Task: estimate the DFT (r2SCAN) result for the Ti-Ir-Ag-Cu compound TiIrAgCu (space group F-43m).
Answer: V/N 14.6 Å3/atom

Task: estimate the HSE06+BSE result for 4H-ZnS (space group P63mc) (+2.4% uniaxial strain along [11-20], other dimensions held).
Answer: real part of the complex refractive index at 589 nm with excitonic effects 2.575
When unstrained ZnS (phase not stated) is measured, the refractive index is 2.356 (298 K).

Task: estimate the hybrid DFT (HSE06) result for vanadium silver carbide (V<sub>2</sub>Ag<sub>2</sub>C) (space group R-3m).
Answer: ΔE<sub>f</sub> -0.22 eV atom⁻¹

Q: What does hybrid DFT (HSE06) give for Na2Fe2OTe2 (space group I4/mmm)?
A: The net magnetic moment μ is 1.14 Bohr magnetons per atom.

Task: estimate the DFT (PBEsol) result for Sc2TeS (space group P63/mmc) (remark: without LO-TO splitting).
Answer: highest phonon wavenumber at q = 0 (without LO–TO splitting) 356 cm^-1

Task: estimate the mBEEF result for Dy2AsO2 (space group I4/mmm) (remark: doubtful: it includes the strain energy of another functional's geometry).
Answer: ΔE<sub>f</sub> -2.74 eV atom⁻¹

Task: estimate the PET-MAD-S 1.6+D3(BJ) (machine-learned potential) result for WMo2S2Se4 (space group Cm).
Answer: arithmetic mean of the Voigt and Reuss shear moduli 32.63 GPa, aggregate Young's modulus Y (VRH) 78.97 GPa and VRH Poisson's ratio 0.210

Task: estimate the GFN1-xTB (tight binding) result for SnGeSi (space group P-3m1) (+5.4% [11-20]/[1-100] shear strain).
Answer: lowest zone-center optical phonon frequency (negative if imaginary) 33.00 cm^-1

Task: estimate the DFT (r2SCAN) result for yttrium lutetium niobium oxide (YLuNb<sub>2</sub>O<sub>8</sub>) (space group I-4).
Answer: ΔE<sub>f</sub> -3.50 eV atom⁻¹

Task: estimate the sX-LDA result for Ge<sub>2</sub>Si (space group I4<sub>1</sub>/amd) (-1% (110) biaxial strain).
Answer: calculated smallest direct gap 0.609 eV

Task: estimate the PET-MAD-S 1.6 (machine-learned potential) result for ordered Ta<sub>0.5</sub>Nb<sub>0.5</sub>Pt (space group C2/m) (+0.8% (001) biaxial strain).
Answer: V/N 16.4 Å3/atom

Task: estimate the r²SCAN+SOC result for tungsten vanadium carbide (WVC<sub>2</sub>) (space group R-3m) (in the WTiC<sub>2</sub> lattice).
Answer: density of states within about 0.2 eV of the Fermi energy 0.564 states/eV per atom and Fermi velocity averaged over the Fermi surface 5.342 10⁵ m/s

Q: What does rev-vdW-DF2 give for Zr4PtAg (space group P4/mmm)?
A: The calculated bandgap energy is 0.00 eV.

Q: What does optB88-vdW give for strontium calcium sulfide (SrCa<sub>2</sub>S<sub>3</sub>) (space group P-3m1)?
A: The m<sub>e</sub>* is 0.41 m_0.

Task: estimate the SOGGA11 result for Al<sub>6</sub>P<sub>5</sub>As (space group P-4m2) ([001] axis strained uniaxially by -0.8%).
Answer: V/N 20.7 Å3/atom

Q: What does DFT (PBEsol) give for Ag<sub>3</sub>AsSe<sub>4</sub> (space group P-43m) (remark: doubtful)?
A: The density of states within about 0.2 eV of the Fermi energy is 0.478 states/eV per atom.

Q: What does DFT (r2SCAN) give for MnFePtGa (space group F-43m) (on the lattice of MnFeNiGa)?
A: The net magnetic moment μ is 1.06 Bohr magnetons per atom.

Q: What does DFT (r2SCAN) give for cesium gold arsenide (Cs<sub>2</sub>AuAs) (space group Cmcm) (+1.5% (001) biaxial strain) (remark: doubtful)?
A: The ⟨ε<sub>∞</sub>⟩ is 6.313 and the direction-averaged n(0) is 2.513.

Q: What does DFT (PBEsol) give for Al<sub>2</sub>GaPSb<sub>2</sub> (space group Imm2)?
A: The lowest zone-center optical phonon frequency (negative if imaginary) is 60.76 cm^-1.

Q: What does DFT (r2SCAN) give for the Re-Ag compound ReAg<sub>8</sub> (space group I4/mmm) (in the RePt<sub>8</sub> lattice)?
A: The net magnetic moment μ is 0.28 Bohr magnetons per atom.

Task: estimate the hybrid DFT (HSE06) result for beryllium cadmium zinc sulfide (BeCd<sub>2</sub>Zn<sub>5</sub>S<sub>8</sub>) (space group R3m).
Answer: calculated smallest direct gap 2.712 eV

Q: What does r²SCAN+D3(BJ) give for SnPtS2Te2 (space group P2/m) (-1.2% uniaxial strain along [100])?
A: The E<sub>strain</sub> is 0.239 meV atom⁻¹ and the σ<sub>uniaxial</sub> (tensile > 0) is -0.240 GPa.

Task: estimate the HSEsol result for nickel palladium zinc arsenide (NiPdZn<sub>2</sub>As<sub>2</sub>) (space group P-4m2) (remark: doubtful: the cell and its end members may not have kept one structure).
Answer: ΔH<sub>mix</sub> relative to NiZnAs (F-43m) and PdZnAs (F-43m) -9.472 meV atom⁻¹

Task: estimate the MS-B86bl result for the Mg-Zr-Rh compound MgZr<sub>2</sub>Rh (space group P4mm).
Answer: ΔE<sub>f</sub> -0.41 eV atom⁻¹